crystal  symmetry  system  theory  remark  result
Ru2NiPdSi2  P4/mmm  -  HSE06  -  bulk modulus K 211 GPa
La6Bi3PS2  C2/m  -  PET-MAD-S 1.6 (machine-learned potential)  -  Voigt–Reuss–Hill shear modulus 33.80 GPa; VRH Young's modulus 83.80 GPa; isotropic Poisson ratio (VRH) 0.240; isotropic aggregate VP 3.778 km s⁻¹; transverse elastic wave velocity in the polycrystal 2.211 km s⁻¹; Debye characteristic temperature from elastic data 232.0 K
HfSnPtS6  P-31c  -  PET-MAD-S 1.6 (machine-learned potential)  doubtful: it includes the strain energy of another functional's geometry  ΔE vs. P312 order -0.680 meV/atom
SrAg2SeTe  P3m1  +3% biaxial strain in the (10-10) plane  rev-vdW-DF2  -  V/N 28.2 A^3/atom